## planar-constrained hexagonal h-AlN doped with Hf on 18.8% of cation sites and charge-balanced by 6.25% cation vacancies, zero stress, one Al36Hf9N48 special quasirandom structure (SQS)
HSE06 on r2SCAN+rVV10 geometries results
remark: not checked against measurements
ΔE vs. wurtzite (B4): 87.3 meV per formula unit

## surface dissociation step CH3C(CH2)CH2* + * → CH3C(CH)CH2* + H* on N/Ti-terminated TiN(100)
rev-vdW-DF2 results
remark: not checked against measurements
reaction energy with each species adsorbed separately: 1.79 eV